IGZO (InGaZnO4) (P2/m, no. 10), hydrogen interstitial, ordered-cation model, at the energy minimum of the migration pathway by r²SCAN (remark: a rival form or path lies close; not checked against measurements) → P_min (q = +1, EF at VBM), lowest principal value of the elastic dipole tensor Pij (P > 0 for expansion) 1.9 eV, middle of the three eigenvalues of the elastic dipole P, charge state q = +1, Fermi level pinned at the VBM, P > 0 for expansion 4.9 eV, largest principal value of the elastic dipole tensor in charge state +1 with the Fermi level at the VBM (positive for lattice expansion) 10.5 eV
Hf(OtBu)4 adsorbed on bare Mo(110), associative (non-dissociative) adsorption at 0.65 nm⁻² by r²SCAN+rVV10 → shortest bond from adsorbate Hf to surface Mo 2.78 Å, shortest bond from adsorbate O to surface Mo 2.13 Å, shortest bond from adsorbate H to surface Mo 2.13 Å, largest change in Hf-O bond length on adsorption 0.256 Å, largest change in C-O bond length on adsorption 0.034 Å, largest change in C-H bond length on adsorption 0.026 Å
bixbyite In2O3 (Ia-3), interstitial O, charge -1, spin 1/2, about C1 symmetry, nucleus: In with 7 O at 2.18 to 2.43 Å, 2.43 Å from the atom with the most spin by PBEsol on HSE06 geometries (remark: this charge is never the stable one; the isotropic part lacks core polarization) → isotropic hyperfine coupling constant a_iso for ¹¹⁵In -42.2 MHz, ¹¹⁵In anisotropic HF coupling A_aniso (A∥ = A_iso + 2A_aniso) -0.80 MHz
SiMe3(OEt) adsorbed on α-cristobalite SiO2(101) with 2.4 OSiMe3 and 2.4 OH per nm², associative (non-dissociative) adsorption at 0.61 nm⁻² by ωB97M-V//r²SCAN+rVV10 (remark: not checked against measurements; distant slab atoms move, so it may depend on the cell's size; one of several forms of this termination) → adsorption energy E_ads (negative = exothermic) -0.71 eV
glassy phosphosilicate network of composition Si32P4O74 with 0.125 P atoms per Si, one CO2 molecule, lowest-energy interstitial site of one cell, centre 2.7 Å from the nearest pristine host atom, shortest contact with the host C···O 2.86 Å, static configuration by r²SCAN+rVV10 (remark: the glass is a bond-switching model; bonds of the glass change) → guest harm. vib. freq. (7th highest, glass fixed) 80 cm^-1, guest harm. vib. freq. (8th highest, glass fixed) 60 cm^-1, guest harm. vib. freq. (9th highest, glass fixed) 50 cm^-1
copper (Cu) (Fm-3m, no. 225), substitutional-interstitial Mo-O pair (Mo on the Cu site), 108-atom host supercell by PBEsol on rescaled r²SCAN geometries (remark: not checked against measurements; only an order of magnitude, with no vibrational entropy) → log10 of the equilibrium association constant K = [XY]/([X][Y]) in dilute solution at 100 °C (pair and free-solute concentrations per host atom) 10.6, log10 of the equilibrium association constant K = [XY]/([X][Y]) in dilute solution at 400 °C (pair and free-solute concentrations per host atom) 6.2
CH2CCH2 on (110)-oriented tetragonal MoSi2 with a mixed Mo/Si terminating layer by RPBE//rev-vdW-DF2 (remark: the same calculation in rev-vdW-DF2 missed its lab check) → E_ads (negative if bound) -1.38 eV, formation energy (reference species: CH4(g), H2(g)) 3.47 eV
N dangling bond (backed by three Ga) with added H near the interface of SiO2 on the polar faces of Al0.25Ga0.75N, distance from interface 2 1.1 Å, within Al0.25Ga0.75N, (000-1) N-face in contact with SiO2 by HSE06 (remark: one site in one model) → spin-only total magnetic moment of the supercell, charge state +2 0.00 Bohr magnetons
CHC-covered Al/Ru-terminated RuAl(110), lateral cell area: 1.01 nm² by r²SCAN+rVV10//rev-vdW-DF2 (remark: not checked against measurements; at best metastable in rev-vdW-DF2; a forced packing, past saturation; the slab's lower magnetic state isn't used) → integral formation energy per adsorbate at 8.9 nm⁻², CH4(g)/H2(g) references 3.43 eV
interstitial Ti inside the layer in free-standing monolayer 2H-MoS2 by HSE06 → stable charge state at midgap Fermi level 0.00 e, maximum stable defect charge q_max 1 e, lower end of the range of stable charges -1 e
WO3(001) (monoclinic, clean surface), ordered monolayer of the carboxylic acid C3H6O2 (R-COOH → RCOO* + H*, R = ethyl, H* on a surface anion) by r²SCAN+rVV10 on rev-vdW-DF2 geometries (remark: not checked against measurements; a small difference, which magnifies errors; at one density or more, protons moved, so the layer isn't quite the equation's product) → incremental reaction energy per added molecule (1.84 → 3.69 nm⁻², negative if exothermic) -1.5 eV
amorphous Ga-Zn oxide (Ga:Zn = 1:5), O atom (bonded to 4 Zn; 2.61 Å from the defect) at an O vacancy holding one H (charge -1; as H on metal; the missing O was bonded to 2 Ga and 1 Zn; nearest metals Ga at 1.7 Å, Zn at 1.8 Å, Ga at 2.5 Å, Zn at 3.1 Å and Zn at 3.3 Å) by LAK on r²SCAN geometries (remark: such values missed their lab check; a learned potential made the glass; metals trap two of the electrons, and in HSE06 such forms are almost never as stable as charge +1; the sign means little, as η is near 1) → ¹⁷O NMR quadrupolar coupling parameter C_Q -1.67 MHz
bare amorphous Al2O3 surface, reaction MoF6 → MoF5* + F*, slab cell with a surface area of 1.11 nm² by HSE06-D3(BJ)//r²SCAN+rVV10 (remark: not checked against measurements; one patch of a glass that a learned potential made) → energy of the adsorbed products relative to the separated reactants -2.58 eV
hydroxylated m-ZrO2(-111) at a bridging OH coverage of 4.5 nm⁻², C atom (in C4H12NSi; bonded to 3 H and C; one of 2 alike) of the adsorbed product of the step O-H* + SiH2(NEt2)2 → O-SiH2(NEt2)* + HNEt2, surface coverage 0.75 nm⁻² by r²SCAN on r²SCAN+rVV10 geometries (remark: the product may have lower forms) → initial-state Bader charge of C (no core hole) 0.02 e, final-state partial charge on C from Bader analysis, including the charge of the core hole -1.11 e, adsorbate Bader electron gain in the core-hole state (overstates charge transfer) 0.10, range (max − min) of C 1s shifts over like atoms in the initial-state approximation 0.25 eV
wurtzite Al0.75Sc0.25N with La on 16.7% of the cation sites, (0001) film at -1% biaxial strain, one quasi-random Al28Sc12La8N48 cell by PBEsol (remark: not checked against measurements) → unit-cell dimension a 3.334 Å, c 5.241 Å
an extra Li atom in amorphous ZnSnO3, charge +1, Fermi level at mid-gap, mean over cells' lowest sites by HSE06 on r²SCAN geometries (remark: not checked against measurements; a learned potential made the glass) → solution energy relative to a free Li atom -5.24 eV
amorphous In-Ga-Zn-O (In:Ga:Zn = 2:1:1), O atom (bonded to 2 In and 1 Ga; 3.56 Å from the defect) at an O vacancy holding two H (charge 0; as two H on metals; the missing O was bonded to 4 In; nearest metals In at 1.9 Å, In at 2.4 Å, In at 2.6 Å, In at 3.5 Å and In at 3.6 Å) by r²SCAN (remark: not checked against measurements; a learned potential made the glass; includes a lasting rearrangement of the glass; with the core hole its sign may differ) → initial-state oxygen 1s core-electron binding energy minus its mean value in the film without defects -0.16 eV, defect-induced initial-state shift in the O 1s binding energy of the same atom 0.04 eV
Rh(CF3C(O)CC(CF3)O) fragment adsorbed on the (111) surface of rhodium by rev-vdW-DF2 → shortest adsorbate-surface Rh-Rh bond length 2.40 Å, shortest C–Rh bond length between adsorbate and surface 2.05 Å, shortest O–Rh bond length between adsorbate and surface 2.02 Å, Rh–O bond length in the adsorbate 1.93 Å, r_max(O–C), adsorbate-internal bonds 1.36 Å, max. C-C bond length (adsorbate) 1.55 Å
dissociative attachment process e + CrOBr3 → Br⁻ + CrOBr2 in the gas phase by B2GP-PLYP-D3(BJ)//ωB97X-D3(BJ) (remark: not checked against measurements; spin-contaminated) → thermochemical threshold Eth(0 K) -1.73 eV
ordered Hf0.5Zr0.5O2 (P-1, no. 2), silicon-for-hafnium substitution, ordered alloy by r²SCAN → unpaired-spin count for q = +4 0.0, unpaired-spin count for q = +3 1, unpaired-spin count for q = +2 0.0, unpaired-spin count for q = 0 0.0, unpaired-spin count for q = -1 1, unpaired-spin count for q = -2 0.0
electron-impact cracking of CH2F2 gas to CHF2⁺ + H + 2e⁻ by ωB97M-V//ωB97X-D3(BJ) → thermochemical threshold Eth(0 K) 12.89 eV
aluminum nitride (AlN), molybdenum-for-aluminum substitution, defect charge of +3 by HSE06 (remark: from a small supercell, whose images affect the defect strongly) → separation between the molybdenum atom and each of its 3 nearest nitrogen atoms 1.85 Å, spring constant along the Mo–N axis for each of the 3 nearest N atoms 21.7 eV/Å², Mo–N distance (4th nearest N atom) 1.85 Å, k_stretch(Mo–N) for the 4th nearest N 20.4 eV/Å²
an N dangling bond (backed by two Ga and one Al) near the interface of Si3N4 on the polar faces of Al0.25Ga0.75N, 1.0 Å into the Al0.25Ga0.75N from interface 2, the N face, (000-1), of Al0.25Ga0.75N against Si3N4, total charge 0, reaction: N• + H2 → N-H + H by RPBE (remark: one path at one site in one model; the bonds that change differ from those named; the released atom ends up bonded, not free; an end point may not be fully relaxed; not checked against measurements) → asymptotic reaction energy (separated reactants to separated products) 0.86 eV
CuAl2 (I4/mcm), free-standing 0.75 nm thick (101) film, 12 atomic layers, both faces Al-terminated and cut 0.34 Å above the next Cu layer, with 4.3 H atoms/nm² adsorbed in an ordered layer on the top face, 300 K, current along [1-1-1], by projection on atomic spheres by r²SCAN → fraction of the ballistic conductance carried by layer 6 from the top (Al) 5.7 %, fraction of the ballistic conductance carried by layer 7 from the top (Al) 5.5 %, fraction of the ballistic conductance carried by layer 8 from the top (Cu) 15.1 %, fraction of the ballistic conductance carried by layer 9 from the top (Al) 5.4 %, fraction of the ballistic conductance carried by layer 10 from the top (Al) 5.7 %, fraction of the ballistic conductance carried by layer 11 from the top (Cu) 15.7 %
amorphous In-Ga-Zn oxide (In:Ga:Zn = 1:1:4), Zn atom (neighbours O at 1.96, 1.98, 2.06 and 2.06 Å; nearest metal Zn at 3.08 Å; 2.13 Å from the defect) at an O vacancy (charge +2; the missing O was bonded to 1 In, 1 Ga and 2 Zn; nearest metals Zn at 1.7 Å, Zn at 2.1 Å, Ga at 2.3 Å, In at 2.7 Å and Zn at 3.1 Å) by r²SCAN (remark: not checked against measurements; a learned potential made the glass; without the cell's charged background, about 0.2 eV higher per unit of positive charge; with the core hole its sign may differ) → initial-state zinc 1s core-electron binding energy minus its mean value in the film without defects 0.49 eV, defect-induced initial-state shift in the Zn 1s binding energy of the same atom 0.70 eV
Mo–Br bond cleavage in adsorbed MoBr, leaving Mo* and Br*, on Mo5Si3(110) with Si termination by rev-vdW-DF2 (remark: this method puts whole depositions too far uphill) → energy of reaction with all species adsorbed separately 0.52 eV
gas-phase reaction MoO2Br2 + HOSiH2OSiH2OH → MoO2(OSiH2OSiH2OH)Br + HBr, second reactant: a molecular model of a pair of neighbouring silanols; surface modeled: silica by ωB97X-D3(BJ) → H-O Mayer bond order (longer reacting bond in the second reactant) 0.93
gaseous GaF(NH2), name: amidofluorogallium by ωB97X-D3(BJ) → d(Ga–F) 1.773 Å, d(Ga–N) 1.833 Å, bond angle ∠(F–Ga–N) 114 deg
Cl substituting for Si at the coincidence interface of tetragonal WSi2(110) with Si-terminated 3C-SiC(111), most stable solute position, Γ = 1/0.71 atoms/nm², 4:9 interface supercell, twisted by 0.2°, SiC lattice strained -1.7% and -2.5% by r²SCAN (remark: an idealized interface, with no sites tried inside the SiC) → shortest Cl-Si distance from the solute 2.21 Å, shortest Cl-W distance from the solute 2.65 Å, q_Bader of the Cl solute -0.79 e, Hirshfeld magnetic moment on the Cl solute atom 0.00 Bohr magnetons, Voronoi volume of the Cl solute 16.4 Å^3
SiCl4 precursor or reactant on a fluorinated monoclinic HfO2(-111) surface with 18.3 fluorine atoms per nm², associative (non-dissociative) adsorption at 0.76 nm⁻² by RPA@PBEsol//r²SCAN+rVV10 (remark: not checked against measurements; the surface is metastable, as it has a lower form) → adsorption energy E_ads (negative = exothermic) -0.34 eV
ordered In0.125Al0.875N (Cm, no. 8), antimony-for-indium substitution, ordered alloy by G0W0@r²SCAN + r²SCAN relaxation energies (remark: the host's gap may be too narrow; not converged with the cell's size; not checked against measurements) → ε(2+/+) − Ev 3.39 eV, ε(+/0) − Ev 3.45 eV
amorphous In-Ga-Zn-O (In:Ga:Zn = 3:1:2), O atom (bonded to 3 In and 1 Zn at 2.09 to 2.36 Å), sample 4, generated by quenching, no defect introduced by HSE06 on r²SCAN geometries (remark: such values missed their lab check; a learned potential made the glass) → ¹⁷O NMR quadrupolar coupling parameter C_Q 3.82 MHz